Calculated properties

WC gives a (001) slab of zirconium oxide (t ≈ 8 Å, outermost O atoms replaced with Se) a calculated VBM–CBM gap of 0.77 eV. r²SCAN predicts that YPtZnAl2 [I4mm] has an E_f of -0.85 eV atom⁻¹.